Calculated properties

| Compound | System | Functional | Remark | Vacuum-aligned lowest unoccupied level of the product slab, free of gaseous products [eV] |
|---|---|---|---|---|
| Si(111) with a single hydrogen atom chemisorbed on each first-layer silicon atom | etch step (*Si)SiI3 + HF(g) → *SiH + SiI3F(g) (HF breaking the last Si-Si back bond), computational cell spanning 1.15 nm² in the surface plane | HSE06-D3(BJ)//r²SCAN+rVV10 | its k-points omit Γ, so the gap may be too wide | -3.42 |